[r²SCAN] RhCo₃Al₄ in P4/mmm, +2.25% uniaxial strain along [001], other dimensions held: DOS within ~0.2 eV of EF = 0.478 states/eV per atom, applied uniaxial stress (σ > 0 for tension) = 7.082 GPa